DFT results

BaCaCoWO₆ (F4̄3m, No. 216) | PET-OMat-S (machine-learned potential) (remark: doubtful: the cell and its end members may not have kept one structure) | energy of mixing from Ba2CoWO6 and Ca2CoWO6 in the Fm-3m structure: 18.61 meV/atom